DFT results

r2SCAN meta-GGA gives a Ga atom (with a share of the trapped electrons; neighbours O at 1.88, 1.88 and 1.93 Å; nearest metal Ga at 2.47 Å; 1.5 Å from the defect) at an O vacancy with one H 2.8 Å away (charge -1; as H on metal; the missing O was bonded to 3 Ga; the metals nearest to the vacant site are Ga at 1.5 Å, Ga at 1.7 Å, Ga at 2.2 Å, Ga at 3.2 Å and Ga at 3.3 Å) in amorphous In-Ga oxide (In:Ga = 1:5) (remark: such values missed their lab check; a learned potential made the glass; metals trap two of the electrons, and in HSE06 such forms are almost never as stable as charge +1) a ⁷¹Ga C_Q of -17.7 MHz and a η (EFG) of 0.77.